Calculated properties

According to r2SCAN+rVV10, Al(111) with adsorbed SF6 and no other surface species or termination layer (non-dissociative adsorption, θ = 0.91 nm⁻²) (remark: this method missed its lab check; at best metastable, as a reacted form is lower in r2SCAN+rVV10) has an adsorption energy (negative if bound) of -0.20 eV.

According to rev-vdW-DF2//r2SCAN+rVV10, the ligand transfer F* + GeCl4 → Cl* + GeFCl3, which hands Cl to a top Al atom (originally bonded to 2 O and 2 F) on a-Al2O3 with 7.2 F/nm² (1.11 nm² surface cell) (remark: r2SCAN+rVV10 missed its lab check on barriers; a lower path may exist; one patch of a glass that a learned potential made; the surface is metastable, as it has a lower form) has an activation barrier (from the adsorbed state) of 0.83 eV, a transition-state energy (relative to the separated reactants) of 0.34 eV, a reverse barrier (from the adsorbed products) of 0.26 eV and an overall barrier (largest rise from any state to a later one, desorption included) of 0.86 eV.

At the r2SCAN meta-GGA level, ZrO2 (polar orthorhombic Pca2₁) doped with Tm on 6.25% of the cation sublattice and charge-balanced by vacancies on 1.56% of O sites (fully relaxed Zr30Tm2O63 supercell, one special quasi-random structure) (remark: not checked against measurements) shows a mean optical permittivity of 4.95.

At the r2SCAN+rVV10 level, a 4-layer stack of WSi2N4 in AbBcBbA BcCaCcB CaAbAaC BcCaCcB stacking (sites lettered from the bottom, anions in capitals) (remark: not checked against measurements) shows an interlayer binding energy (per interface) of 27.65 meV/Å², an electrostatic potential step (vacuum above minus below) of 134.3 mV and an out-of-plane 2D polarization (positive upward) of 1.189 pC/m.

According to BEEF-vdW on rev-vdW-DF2 geometries, an ordered monolayer of the amine C8H19N (R-NH2 → RNH2*, R = octyl) on Ta-terminated (0001) face of θ-TaN (Γ = 5.38 molecules nm⁻², 2/cell) (remark: not checked against measurements; the uncoated surface has a lower, rebuilt form) has a reaction energy per molecule (from the uncoated surface and the gas, negative if favourable) of -1.04 eV.

At the optB88-vdW//rev-vdW-DF2 level, the reaction H2* → 2 H* on Si-terminated PtSi(011) (axes b < a < c) precovered with 12.7 Pt per nm² (surface cell area 1.58 nm²) (remark: the same calculation in rev-vdW-DF2 missed its lab check on clean surfaces' barriers; the layer has a lower arrangement that the search missed; the surface itself rearranges; counts from the reactant's rearranged layer; the layer is metastable; the clean surface was searched harder than the layer; it binds differently on the clean surface) shows an energy of the transition state less that on the clean surface, both relative to the gas of -0.42 eV.

At the PBEsol on HSE06 geometries level, Mg on Ga's site next to S on O's site in beta-Ga2O3 in C2/m (charge 0, spin 1/2, on the O site with 3 Ga at a mean 1.91 Å and the Ga site with 6 O at a mean 2.00 Å, about C1 symmetry, nucleus: Ga with 5 O at 1.93 to 2.08 Å and 1 S at 2.33 Å, 2.33 Å from the atom with the most spin) (remark: this charge is never the stable one) shows a quadrupole coupling eQVzz/h of ⁶⁹Ga of -6.03 MHz and a net spin on the atom (in its Voronoi cell) of -0.001 electrons.

At the LAK on r2SCAN geometries level, an In atom (with a share of the trapped electrons; neighbours O at 2.09, 2.22, 2.30 and 2.34 Å; nearest metal In at 2.80 Å; 4.23 Å from the defect) at interstitial H (charge -1; as a hydroxyl; nearest metals In at 2.5 Å, In at 2.5 Å, In at 2.6 Å, In at 2.8 Å and Ga at 3.0 Å) in amorphous InGaO_x (In/Ga = 1/1) (remark: such values missed their lab check, which had only other elements; a learned potential made the glass; metals trap two of the electrons, and in HSE06 such forms are almost never as stable as charge +1; includes a lasting rearrangement of the glass) shows a quadrupole coupling C_Q of ¹¹⁵In of -243 MHz and a field-gradient asymmetry η of 0.59.